When YBi3O4Se2 (Amm2) is calculated with HSE, the average volume per atom is 18.2 Å³ per atom.
We ran r2SCAN+rVV10 on the (001) surface of Ba2NiO4 (I4/mmm) (19.3 Å film) and found that its work function is 3.19 eV.
We ran GGA-PBEsol on the (001) surface of SrTeO4 (C2/c) (4.1 Å film) and found that its theoretical minimum direct band gap is 1.740 eV.
We ran r²SCAN on PdCu3Au (Cm) and found that its density of states within about 0.4 eV of the Fermi energy is 0.310 states/eV per atom.
When a two-dimensional structure of VPt<sub>2</sub>S<sub>4</sub>Te<sub>2</sub> (C2/m) (2 layers thick) is calculated with HISS, the magnetic moment per atom is 0.17 Bohr magnetons per atom.
We ran PBEsol+D3(BJ) on a neutral S vacancy in Ba4Bi2S (C2/m) (28-atom cell) (remark: doubtful: the moment doesn't fit the electron count, so bands are partly filled on this k-mesh) and found that its total magnetic moment per cell is 1.574 μ_B and its highest spin moment of any atom is 0.021 μ_B.
We ran r²SCAN on a thallium hexafluorogermanate(110) slab (Fm-3m) (6.0 Å thick film) and found that its ionisation energy is 8.14 eV.
We ran r²SCAN on a LaGa<sub>2</sub>Ge<sub>2</sub>(11-20) slab (P-3m1) (6.6 Å thick film) and found that its surface energy per unit area is 0.77 J m-2.
We ran r²SCAN on a BaRh<sub>2</sub>GeP(100) slab (I4mm) (8.0 Å thick film) and found that its surface energy per unit area is 1.21 J m-2.
We ran r2SCAN+D3(BJ) on a sheet of TaMoSe4 (Pm) (2 layers) and found that its density of states within about 0.2 eV of the Fermi energy is 0.493 states/eV per atom.
We ran r²SCAN on a ScZrRuCo(110) slab (F-43m) (8.9 Å thick film) and found that its ⟨d<sub>NN</sub>⟩ is 2.646 Å, its distance between the top and bottom atomic planes of the slab is 6.973 Å and its smallest interatomic separation is 2.554 Å.
When Mg substituting for Ti in TiGa6 (P63/mmc) (1 in 6) is calculated with LDA (remark: doubtful: it includes the strain energy of another functional's geometry), the energy of substitution is 1.98 eV.